| Crystal | Symmetry | Case | Method | Result |
|---|---|---|---|---|
| tetragonal plutonium telluride (PuTe2) | P4/nmm | neutral Te vacancy (8-fold site), 24-atom cell | DFT (PBEsol) | average DOS within approximately ±0.4 eV of the Fermi level 2.331 states/eV per atom; spin polarization near the Fermi level 90.71 %; maximum spin magnetic moment on a single atom 4.970 μB |
| SrCaPdGa | Amm2 | - | DFT (PBEsol) | transverse sound velocity v_t of the polycrystalline aggregate 1.854 km/s; θ_D^el 206.4 K |